r2SCAN+rVV10 run on CoPd (Pm-3m), on the lattice of CoFe finished: bulk modulus B0 = 341 GPa
SevenNet-l3i5 (machine-learned potential) run on TlAlSb2 (P-4m2) finished: bulk modulus B0 = 37 GPa